Formula	Symmetry	Method	Result
monoclinic TcSO₆F	#14	r2SCAN+rVV10	effective hole mass along a direction tilted 3° from the c axis 4.8 mₑ; effective hole mass parallel to b 12 mₑ
tetragonal perovskite SnTiO₃	-	r2SCAN meta-GGA	basal-plane hole effective mass 0.44 mₑ; hole effective mass along [001] 1.2 mₑ
monoclinic V₄CaSr₃O₁₂	#8	r2SCAN+U	effective hole mass parallel to b 2.5 mₑ; effective hole mass along a direction tilted 19° from the c axis 4.5 mₑ; effective mass of holes at 19° to the bc-plane normal 44 mₑ
orthorhombic LaKF₄	#62	r2SCAN meta-GGA	effective hole mass parallel to b 14 mₑ; hole effective mass along [001] 19 mₑ; m*_h,a 23 mₑ